Calculated properties

We ran r2SCAN+rVV10 with HSE06 band edges on a bismuth germanate (100)/silicon(100) stack, coincidence cell 2 and found that its valence band lineup (Bi4Ge3O12 measured from Si) is -2.41 eV and its conduction band lineup (Bi4Ge3O12 measured from Si) is 1.06 eV.